YPtIn (Pnma)
functional: r2SCAN
ρ: 10.13 g/cm^3
energy relative to competing phases: 26 meV per atom
atomisation energy per atom: 5.17 eV atom⁻¹
DOS at EF: 0.49 per eV per atom